DFT results

r²SCAN predicts that trigonal Fe10Al6B in No. 162 has a plasma energy of 3.64 eV, a root-mean-square Fermi velocity of 3.41 ×10⁵ m/s, a ρ0λ product of 15.5 ×10⁻¹⁶ Ω m², a smallest principal plasma frequency of 3.53 eV, a largest principal plasma frequency of 3.85 eV and a product of resistivity and electron mean free path along the most favourable axis of 13.1 ×10⁻¹⁶ Ω m².
r²SCAN predicts that hexagonal Mn2Cu3Sb4 in No. 194 has a total magnetic moment per atom of 0.67 μ_B/atom.
r2SCAN+rVV10 predicts that orthorhombic NH4I3 in No. 62 has a ΔHf of -0.39 eV/atom. Measurements on it find a formation enthalpy of -216 kJ/mol (orthorhombic).
r²SCAN predicts that orthorhombic SrGeOS2 in No. 19 has a m*h,a of 1.6 mₑ, a hole effective mass along c of 4.4 mₑ and a hole effective mass along [010] of 5.5 mₑ.
r²SCAN predicts that trigonal Ti3MnGa2C2 in No. 156 has a main component Vzz of the EFG tensor at Mn of -1.02 ×10²¹ V/m², an EFG asymmetry parameter η at the Mn site of 0.00, an absolute value of the nuclear quadrupole coupling constant of manganese of 8.11 MHz and a frequency of the uppermost Mn NQR line of 2.43 MHz.
r²SCAN predicts that YCoRu2Ga4 in R-3m has a bulk modulus K of 125 GPa.
r²SCAN predicts that Y4CuGa in C2/c has an absolute value of the nuclear quadrupole coupling constant of gallium of 27.6 MHz and a frequency of the uppermost Ga NQR line of 13.8 MHz.
r²SCAN predicts that Sc2CoNiAl in Imm2 has an avg. Bader vol. (Sc) of 11.3 Å³, an avg. Bader vol. (Co) of 22.4 Å³, an avg. Bader vol. (Ni) of 21.6 Å³ and an avg. Bader vol. (Al) of 12.5 Å³.
r²SCAN gives monoclinic Sr2Au5Sn2 in No. 12 a spectral reflectance R(λ) at 450 nm of 55 %, a spectral reflectance R(λ) at 550 nm of 56 %, a spectral reflectance R(λ) at 633 nm of 60 % and a spectral reflectance R(λ) at 650 nm of 60 %.
r2SCAN+rVV10 predicts that CsAgGa2Br8 in P-3 has a dNN(Ga–Br) of 2.34 Å, a dNN(Ag–Br) of 2.85 Å and a dNN(Cs–Br) of 3.88 Å.
r²SCAN predicts that orthorhombic CaMnAl4 in No. 51 has a main component Vzz of the EFG tensor at Ca of 1.24 ×10²¹ V/m², an EFG asymmetry parameter η at the Ca site of 0.28, an absolute value of the nuclear quadrupole coupling constant of calcium of 1.22 MHz, a frequency of the uppermost Ca NQR line of 0.260 MHz, a main component Vzz of the EFG tensor at Mn of 1.67 ×10²¹ V/m² and an EFG asymmetry parameter η at the Mn site of 0.86.
HSE predicts that Ba2LaIrO6 in P42/m has a theoretical band gap of 1.56 eV.